Simulation summary

With LC-ωPBE-D3(BJ)/SMD//B3LYP-D4, we obtain for the Si-N cleavage reaction in the SiN_x wet etch by aqueous HF (model cluster Si(NHSiH3)2(NH2)-NHSiH3) (3 additional explicit H₂O, etchant at 1 mol L⁻¹, associative reaction path) (remark: this method missed its lab check) a ΔG of the second intermediate vs. separated reactants (adduct, 25 °C) of 27.6 kJ mol⁻¹, a relative Gibbs energy of the third transition state (hydrogen transfer, 25 °C, separated reactants = 0) of 29.9 kJ mol⁻¹ and a G(INT3, adduct) − G(separated reactants) at 25 °C of -7.3 kJ mol⁻¹.
Calculations on the rupture of the Si–N linkage upon HF2⁻ attack on Si(NHSiH3)2(OH)–NHSiH3 (a molecular model of silicon nitride) in aqueous media (3 additional explicit H₂O, etchant at 1 mol L⁻¹, associative reaction path) with ωB97M-V/SMD//B3LYP-D4 (remark: this method missed its lab check) yield a ΔG of the second intermediate vs. separated reactants (adduct, 25 °C) of -2.5 kJ mol⁻¹ and a G(INT3, adduct) − G(separated reactants) at 25 °C of -5.1 kJ mol⁻¹.